DFT results

* Fe3Ru3V2 (R3m), W at the vanadium position (W_{V}) (14-fold site), 1 in 8: PET-OMat-S (machine-learned potential) substitution energy 0.66 eV